Q: What does optB88-vdW give for HfZrSi2O8 [I-4m2]?
A: The calculated smallest direct gap is 5.002 eV.

Task: estimate the r²SCAN result for SnGeTe4 [Cmmm] (remark: doubtful: it includes the strain energy of another functional's geometry).
Answer: formation energy 0.2 eV per atom

Task: estimate the optB88-vdW result for HfTaNbC3 [P-3m1] (P-3m1 order with 33% unlike pairs).
Answer: density of states within about 0.4 eV of the Fermi level 0.312 states/eV per atom

Task: estimate the PBE result for TiO2 (titanium dioxide) [P6222] (remark: doubtful).
Answer: mean distance to the nearest neighbour 1.822 Å and mean distance from the Ti site to its 4 nearest neighbours 1.822 Å